{"compound": "FeZr2Hf4As2", "space_group": "Amm2", "system": "-3% [010] uniaxial strain", "method": "DFT (LDA)", "density of states within about 0.2 eV of the Fermi energy [states/eV per atom]": 0.958}
{"compound": "Ru4FeZr", "space_group": "F-43m", "system": "fixed ZrFeCo4 cell", "method": "DFT-PBEsol", "density of states within about 0.2 eV of the Fermi energy [states/eV per atom]": 1.151, "spin polarisation in the vicinity of the Fermi level [%]": -1.33, "largest single-site spin moment (m_max) [Bohr magnetons]": 2.531}
{"compound": "AlZn3Ba4", "space_group": "Pmm2", "system": "+1.5% [100]/[001] shear strain", "method": "WC", "density of states within about 0.2 eV of the Fermi energy [states/eV per atom]": 0.699}
{"compound": "Ag3CoSc4", "space_group": "P4/mmm", "system": "+3.6% strain along the [001] axis, no transverse cell relaxation", "method": "DFT (r2SCAN)", "density of states within about 0.2 eV of the Fermi energy [states/eV per atom]": 0.696, "spin polarisation in the vicinity of the Fermi level [%]": 5.80, "largest single-site spin moment (m_max) [Bohr magnetons]": 1.457}
{"compound": "GaMn4Ge3", "space_group": "R3", "method": "BEEF-vdW", "density of states within about 0.2 eV of the Fermi energy [states/eV per atom]": 0.784, "spin polarisation in the vicinity of the Fermi level [%]": 18.16, "largest single-site spin moment (m_max) [Bohr magnetons]": 1.995}
{"compound": "Co5Zr", "space_group": "P6/mmm", "method": "DFT (LDA)", "density of states within about 0.2 eV of the Fermi energy [states/eV per atom]": 1.716, "spin polarisation in the vicinity of the Fermi level [%]": -51.46, "largest single-site spin moment (m_max) [Bohr magnetons]": 1.325}
{"compound": "Ta2W3Nb2", "space_group": "R-3m", "method": "WC", "density of states within about 0.2 eV of the Fermi energy [states/eV per atom]": 0.846}
{"compound": "CoSn8", "space_group": "P-62m", "method": "hybrid DFT (HSE06)", "remark": "doubtful", "density of states within about 0.2 eV of the Fermi energy [states/eV per atom]": 0.423}
{"compound": "Al3Ag7", "space_group": "C2/m", "system": "+2.25% [001]/[010] shear strain", "method": "DFT (LDA)", "remark": "doubtful", "density of states within about 0.2 eV of the Fermi energy [states/eV per atom]": 0.241}
{"compound": "Ca2HfTi3Ir4", "space_group": "C222", "system": "on the lattice of Ca2HfZr3Ir4", "method": "DFT (r2SCAN)", "density of states within about 0.2 eV of the Fermi energy [states/eV per atom]": 0.845}
{"compound": "Al2Ni3Cr", "space_group": "Cmmm", "system": "fixed CrRu3Al2 cell", "method": "DFT-PBEsol", "density of states within about 0.2 eV of the Fermi energy [states/eV per atom]": 0.640, "spin polarisation in the vicinity of the Fermi level [%]": 11.43, "largest single-site spin moment (m_max) [Bohr magnetons]": 2.783, "spin-orbit-induced magnetic anisotropy energy (positive for an easy axis) [meV per atom]": 0.003, "Ku [MJ/m³]": 0.037, "element-resolved orbital moment for the most magnetic element [Bohr magnetons]": -0.003}
{"compound": "BiIn2S", "space_group": "R-3m", "method": "DFT (LDA)", "density of states within about 0.2 eV of the Fermi energy [states/eV per atom]": 0.487}
{"compound": "PtPdNi2SiGe3", "space_group": "Pm", "system": "-1.6% uniaxial strain along [001]", "method": "rSCAN", "density of states within about 0.2 eV of the Fermi energy [states/eV per atom]": 0.299}
{"compound": "Al2Ga2N3As", "space_group": "Cm", "system": "fixed Ga2Al2N3P cell", "method": "DFT (r2SCAN)", "density of states within about 0.2 eV of the Fermi energy [states/eV per atom]": 0.052}
{"compound": "Ni2Pd3Fe3", "space_group": "Pmmm", "method": "TPSS", "density of states within about 0.2 eV of the Fermi energy [states/eV per atom]": 0.667, "spin polarisation in the vicinity of the Fermi level [%]": -59.09, "largest single-site spin moment (m_max) [Bohr magnetons]": 3.120}
{"compound": "Pd2Te", "space_group": "P63/mmc", "method": "hybrid DFT (HSE06)", "density of states within about 0.2 eV of the Fermi energy [states/eV per atom]": 0.511}
{"compound": "Y5Pt4", "space_group": "C2/m", "method": "MGGAC", "density of states within about 0.2 eV of the Fermi energy [states/eV per atom]": 0.662}
{"compound": "LaCr2Si2", "space_group": "I4/mmm", "system": "-1.6% uniaxial strain along [110]", "method": "DFT-PBEsol", "density of states within about 0.2 eV of the Fermi energy [states/eV per atom]": 0.479, "largest single-site spin moment (m_max) [Bohr magnetons]": 2.150, "strain-induced change in total energy [meV per atom]": 2.340, "uniaxial stress (tension positive) [GPa]": -2.712}
{"compound": "PbCd4Te5", "space_group": "R-3m", "system": "P = 4.5 GPa", "method": "DFT-PBEsol", "remark": "doubtful", "density of states within about 0.2 eV of the Fermi energy [states/eV per atom]": 0.276}
{"compound": "1T-PdSe2", "space_group": "P-3m1", "method": "r²SCAN+rVV10", "density of states within about 0.2 eV of the Fermi energy [states/eV per atom]": 0.381, "Fermi velocity averaged over the Fermi surface [10⁵ m/s]": 5.295}
{"compound": "Al2Tm", "space_group": "Fd-3m", "method": "rSCAN", "remark": "doubtful", "density of states within about 0.2 eV of the Fermi energy [states/eV per atom]": 2.695}
{"compound": "Ti2GaC", "space_group": "R3m", "method": "DFT (LDA)", "density of states within about 0.2 eV of the Fermi energy [states/eV per atom]": 0.335, "Fermi velocity averaged over the Fermi surface [10⁵ m/s]": 4.279}
{"compound": "diiron silicide", "space_group": "P-3m1", "system": "+1% biaxial strain in (0001), no Poisson relaxation", "method": "DFT-PBEsol", "density of states within about 0.2 eV of the Fermi energy [states/eV per atom]": 0.601, "spin polarisation in the vicinity of the Fermi level [%]": 48.76, "largest single-site spin moment (m_max) [Bohr magnetons]": 2.541, "spin-orbit-induced magnetic anisotropy energy (positive for an easy axis) [meV per atom]": -0.045, "Ku [MJ/m³]": -0.677, "element-resolved orbital moment for the most magnetic element [Bohr magnetons]": 0.014}
{"compound": "ZnNi3La2Sb4", "space_group": "P-4m2", "method": "OFR2", "remark": "doubtful: the average over energy may be far from the value at the Fermi level itself, and can even change the other way", "density of states within about 0.2 eV of the Fermi energy [states/eV per atom]": 0.396}